We ran PET-OMat-S (machine-learned potential) on Hf3Zr3P2As2 (Cm) (remark: doubtful: it relaxed to a cell whose proportions differ from the given one's by over 8%) and found that its bulk modulus K is 125 GPa. We ran HSE06+D3(BJ) on Sb6S4Te5 (No. 8) and found that its calculated minimum direct band gap is 0.774 eV. We ran r2SCAN meta-GGA on the neutral point defect Hf_Na in NaAu3HfTe4 (No. 215) (supercell size: 36 atoms, reference: pure elements) and found that its E_f is 3.92 eV. When Zr2TiAl3(10-10) (No. 194) (film 14.0 angstroms in thickness) is calculated with r²SCAN+SOC (remark: doubtful: it includes the strain energy of another functional's geometry), the γ_surf is 1.73 J/m². When Y4AuGaO (No. 11) is calculated with vdW-DF-C09, the DOS within ~0.4 eV of EF is 0.446 states/eV per atom. When a sheet of Pb2GeBr6 (P-31m) (2 layers) is calculated with rVV10, the CBM depth below vacuum is 4.52 eV. We ran optB88-vdW on a neutral Cs vacancy in cubic CsCdCl3 (Pm-3m) (40-atom cell, from the pure elements) and found that its E_f is 6.81 eV. We ran Stillinger-Weber (force field) on Cd4HgS4Te (No. 44) and found that its mean atomic volume is 26.5 Å³ per atom. When the neutral point defect B_i in Zr3Ti3Ge2P (No. 189) (supercell size: 27 atoms, reference: pure elements) is calculated with optB88-vdW (remark: doubtful: it includes the strain energy of another functional's geometry), the E_f is 1.01 eV. We ran vdW-DF-cx on As substituting for Se in Ca4SeTe3 (Cmmm) (1 in 4) (remark: doubtful: it includes the strain energy of another functional's geometry) and found that its ΔE_sub is 2.76 eV. We ran r2SCAN meta-GGA on the neutral point defect Zr_Al in Zr6Al2P (No. 157) (54-atom host supercell) and found that its average outward breathing displacement of the defect's nearest neighbours is 0.065 Å and its largest host-atom relaxation distance is 0.072 Å. We ran DFT (PBEsol) on fluorite-type RaF2(110) (film 9.0 angstroms in thickness) and found that its CBM depth below vacuum is 0.96 eV. When La2Pd4Ge3Si (No. 115) is calculated with optB88-vdW, the DOS within ~0.4 eV of EF is 0.536 states/eV per atom. When the neutral point defect Cu_i in Zn4SSe3 (No. 156) (32-atom host supercell) is calculated with PBEsol+U (remark: doubtful: the moment doesn't fit the electron count, so bands are partly filled on this k-mesh), the total magnetic moment per cell is 0.663 Bohr magnetons and the highest spin magnetic moment among all atomic sites is 0.109 Bohr magnetons. When a neutral Sn interstitial in Zr5Sn3S (P63/mcm) (36-atom cell, from the pure elements) is calculated with DFT (PBEsol), the E_f is 5.31 eV. We ran r2SCAN meta-GGA on Cu4Co2SiGeO10 (Cm) and found that its average distance from Si to its 4 nearest neighbors is 1.642 Å and its average distance from Ge to its 4 nearest neighbors is 1.761 Å. When Fe substituting for Ni (site 2 of 4) in Pd3Ni7 (P-6m2) (14.3% Fe) is calculated with TPSS, the DOS within ~0.4 eV of EF is 1.419 states/eV per atom, the spin polarization near the Fermi level is -56.14 %, the total magnetic moment per cell is 7.348 Bohr magnetons and the highest spin magnetic moment among all atomic sites is 2.644 Bohr magnetons. When the point defect Cu_Pd (site 1 of 3) in Sr2Pd4ZnP3 (No. 115) (substituted fraction x = 1/16) is calculated with HSE06 hybrid DFT, the ΔE_sub is 0.73 eV. When CdZnTe2(110) (No. 26) (film 3.8 angstroms in thickness) is calculated with HSE06 hybrid DFT, the γ_surf is 0.18 J/m². We ran HSE06 hybrid DFT on CrNi5(10-10) (No. 189) (film 11.0 angstroms in thickness) and found that its DOS within ~0.2 eV of EF is 0.279 states/eV per atom, its spin polarization near the Fermi level is -18.78 % and its highest spin magnetic moment among all atomic sites is 3.252 Bohr magnetons. When the neutral point defect V_Au in La3Rh7Au2 (No. 12) (supercell size: 36 atoms, reference: pure elements) is calculated with PET-MAD-S 1.6 (machine-learned potential), the E_f is 1.50 eV. We ran DFT (PBEsol) on the neutral point defect V_Sb (site 1 of 4) in Ga3Al4P3Sb4 (No. 8) (supercell size: 42 atoms, reference: pure elements) (remark: doubtful) and found that its E_f is 2.70 eV. When Ag2ZnGeSe4 (No. 5) is calculated with HSE06 hybrid DFT, the unit cell dimension a is 8.509 Å, the cell parameter along the b axis is 11.09 Å, the lattice parameter c is 6.018 Å, the ρ is 5.536 g/cm^3, the mean nearest-neighbour (NN) spacing is 2.461 Å and the average distance from Ge to its 4 nearest neighbors is 2.376 Å. We ran DFT (PBEsol) on RbVBr3(10-10) (No. 194) (film 12.7 angstroms in thickness) and found that its CBM depth below vacuum is 2.42 eV.